DFT results

Calculations on NiAs-type PtBi (P63/mmc) with r2SCAN yield a L* value of 86, a CIELAB a* of 0.00, a CIELAB b* of 8 and a chroma in the CIE L*a*b* colour space of 8. With r2SCAN, we obtain for AgZn2In2 (P4/mbm, no. 127) a L* value of 94, a CIELAB a* of 1, a CIELAB b* of -1 and a chroma in the CIE L*a*b* colour space of 1. With r2SCAN, we obtain for GdFeCoSi2 (I-4m2, no. 119) a L* value of 70, a CIELAB a* of 4, a CIELAB b* of 1 and a chroma in the CIE L*a*b* colour space of 4. Calculations on La3CSb (P63/mmc, no. 194) with r2SCAN+rVV10 yield a L* value of 68, a CIELAB a* of -1, a CIELAB b* of -3 and a chroma in the CIE L*a*b* colour space of 3. Calculations on MgRh2Bi4 (R-3m, no. 166) with r2SCAN+rVV10 yield a L* value of 80, a CIELAB a* of 3, a CIELAB b* of 4 and a chroma in the CIE L*a*b* colour space of 5. Calculations on Sc3WB7 (Cmcm, no. 63) with r2SCAN yield a L* value of 72, a CIELAB a* of 1, a CIELAB b* of 0.00 and a chroma in the CIE L*a*b* colour space of 1. With r2SCAN, we obtain for Ta2Ga3 (C2/m, no. 12) a L* value of 76, a CIELAB a* of 1, a CIELAB b* of 1 and a chroma in the CIE L*a*b* colour space of 2. With r2SCAN, we obtain for MgRh2Ge2 (I4/mmm) a L* value of 78, a CIELAB a* of -2, a CIELAB b* of 8 and a chroma in the CIE L*a*b* colour space of 8.